{"compound": "Al(CH3)Cl2(ads) → AlCl2(ads) + CH3(ads) on mixed-terminated (Al/Rh) RhAl(110)", "method": "rev-vdW-DF2", "Al-C distance in the transition state (breaking bond) [Å]": 2.54, "magnitude of the transition state's imaginary frequency (rigid slab) [cm-1]": 68, "net Bader charge on the adsorbate in the transition state [e]": 0.16, "zero-point correction to the forward barrier [eV]": 0.00}
{"compound": "a-InGaZnO4 at a low density of 5.53 g/cm³", "system": "O atom (bonded to 2 In and 1 Ga at 1.91 to 2.06 Å), non-defective cell, melt-quench realization 2", "method": "r2SCAN with semicore states", "remark": "such values missed their lab check; a learned potential made the glass", "quadrupole coupling C_Q of ¹⁷O [MHz]": 5.41}
{"compound": "monoclinic HfO2", "space_group": "P21/c", "system": "Ru on Hf's site, charge 0, spin 1, about C1 symmetry, nucleus: O with 1 Ru at 1.95 Å and 2 Hf at 2.07 to 2.09 Å, 1.95 Å from the atom with the most spin", "method": "hybrid DFT (HSE06)", "isotropic ¹⁷O hyperfine coupling a [MHz]": -2.08, "axial ¹⁷O hyperfine coupling b (A∥ = a + 2b) [MHz]": -4.73, "quadrupole coupling eQVzz/h of ¹⁷O [MHz]": -4.89, "field-gradient asymmetry η": 0.58, "net spin on the atom (in its Voronoi cell) [electrons]": 0.036, "net p spin on the atom (in its PAW sphere) [electrons]": 0.020}
{"compound": "gaseous SiH(PH3)", "system": "name: hydrido(phosphine)silicon", "method": "ωB97M-V//ωB97X-D3(BJ)", "remark": "not checked against measurements", "adiabatic ionization energy [eV]": 6.75}